First-principles data

Q: What does HISS give for La2CuZn4Al3 [P-4m2]?
A: The D(E) averaged from about 0.4 eV below to about 0.4 eV above E_F is 0.383 states/eV per atom, the Voigt–Reuss–Hill shear modulus is 45.79 GPa, the Young's modulus (Voigt–Reuss–Hill average) is 114.3 GPa, the C11 is 141.0 GPa, the C12 is 28.06 GPa and the C13 is 57.36 GPa.

Q: What does HSE12s give for a Pb-for-Ru substitution (Pb_Ru) (site 2 of 2) in Ru2Si [Pnma] (1 in 16)?
A: The D(E) averaged from about 0.4 eV below to about 0.4 eV above E_F is 0.420 states/eV per atom.

Task: estimate the r2SCAN+SOC result for a neutral Ir self-interstitial (Ir_i) in ordered LaIr2Sn1.5Ge0.5 [P-4m2] (30-atom cell).
Answer: D(E) averaged from about 0.4 eV below to about 0.4 eV above E_F 0.477 states/eV per atom

Task: estimate the r²SCAN result for Bi substituting for Se (site 2 of 4) in TaMo4S6Se4 [Cm] (1 in 8).
Answer: D(E) averaged from about 0.4 eV below to about 0.4 eV above E_F 0.309 states/eV per atom